DFT results

r²SCAN+rVV10//rev-vdW-DF2 gives SiH3* on (CH3)3CN-precovered Si-terminated t-MoSi2(112) (2.4 (CH3)3CN per nm²) (1.65 nm² cell) (remark: the same calculation in rev-vdW-DF2 missed its lab check on clean surfaces; the clean surface's cell may differ in width) a ΔΔE_ads vs. clean surface (positive = weaker binding) of 0.31 eV.